Computed values

harmonic transition-state theory on optB88-vdW//rev-vdW-DF2 predicts that Mo(CO)2(NO)* dissociation into Mo(CO)2* and NO* on Mo(110) (remark: the same calculation in rev-vdW-DF2 missed its lab check on barriers; the barrier may be far too high, as the path may not begin at the reactant's lowest pose; no saddle, as the path falls straight to the products) has a log10(k_1/s⁻¹), forward step, T = 200 °C of 7.4, a log10(k_1/s⁻¹), forward step, T = 300 °C of 8.2, a log10(k_1/s⁻¹), forward step, T = 400 °C of 8.8 and a log10 k_b (s⁻¹ per site, unit coverages) at 300 °C of 8.7.
harmonic transition-state theory on r²SCAN+rVV10//rev-vdW-DF2 predicts that the reaction CH* + O* → OH* + C* on Ru(0001) (remark: the same calculation in rev-vdW-DF2 missed its lab check on barriers) has a log10 of the forward reaction rate per site in s⁻¹ at unit coverages and 200 °C of -7.0, a log10 of the forward reaction rate per site in s⁻¹ at unit coverages and 300 °C of -3.4, a log10 of the forward reaction rate per site in s⁻¹ at unit coverages and 400 °C of -0.9 and a log10 k_b (s⁻¹ per site, unit coverages) at 300 °C of 3.0.